DFT results

TiAl3-type InPd3 (I4/mmm, tetragonal), -3% uniaxial strain parallel to [100] by r²SCAN => density of states within about 0.2 eV of the Fermi level 0.420 states/eV per atom, mean Fermi velocity 6.420 10⁵ m/s, energy relative to the unstrained cell 4.361 meV/atom, uniaxial stress, positive in tension -2.684 GPa
hexagonal GaHf4C3 (P6_3/mmc, hexagonal) by MACE-MPA-0 (machine-learned potential) => bulk modulus 178 GPa
hexagonal ZrS2 (P6_3mc, hexagonal), in the ZrSe2 lattice by HSE06+D3(BJ) => calculated smallest direct gap 2.454 eV, shear modulus (Hill average) 18.63 GPa, Young's modulus (Hill average) 43.38 GPa, elastic constant C11 120.4 GPa, elastic constant C12 17.16 GPa, elastic constant C13 -0.28 GPa
tetragonal Zn2Rh4TiGe (P4/mmm, tetragonal), biaxial ε∥ = +1%, (001) plane by PET-MAD-S 1.6 (machine-learned potential) => energy relative to the unstrained cell 1.950 meV/atom, mean in-plane stress, positive in tension 2.326 GPa
In2CN2O2 (P63/mmc) by DD-r²SCANH => calculated smallest direct gap 4.096 eV
triclinic GaSeTe (P1, triclinic) by r²SCAN => hole mass (harmonic mean over directions) 0.354 m_e, shear modulus (Hill average) 16.89 GPa, Young's modulus (Hill average) 41.70 GPa, Poisson's ratio (Hill average) 0.234, longitudinal speed of sound in a polycrystal 2.991 km/s
tetragonal ZnNi3La2Sb4 (P-4m2, tetragonal), -0.5% uniaxial strain parallel to [110] by GGA-PBEsol => mean transverse strain 0.184 %
half-Heusler BiNiY, biaxial ε∥ = -1%, (001) plane by GGA-PBEsol => volume 21.4 Å³/atom